DFT results

- Ni6PtCu5 (#71): r²SCAN net magnetic moment 0.27 μB per atom
- RhPd3 (I4/mmm): r²SCAN net magnetic moment 0.65 μB per atom
- KCaFeCl5 (C2/c): r2SCAN+U+rVV10 largest spin moment within a sphere 3.51 μB
- Bi4V2O11 (#1): r²SCAN gap slope with pressure -70.2 meV/GPa, calculated gap slope with log volume 1.85 eV, hydrostatic bulk modulus 26.3 GPa